Calculated properties

Calculations on a (100) slab of tetragonal SrSnP (P4/nmm) (thickness t = 8.6 Å) with PBEsol yield a surface energy of 0.77 J/m2.
With r²SCAN, we obtain for an Au dopant on a Ni site (site 1 of 2) in orthorhombic CoNi3Si8 (Cmmm) (substituted fraction x = 1/6) a density of states within about 0.4 eV of the Fermi level of 0.237 states/eV per atom.